O-doped Σ9 (114)[1-10] symmetric tilt grain boundary in bcc W, interstitial impurity, 4.69 impurity atoms per nm²
functional: r²SCAN
remark: the solute changed the boundary's structure
d_min(O-W): 2.08 Å
Bader charge on the oxygen solute: -1.27 e
grain boundary expansion relative to the clean boundary, measured along the boundary normal: 0.18 Å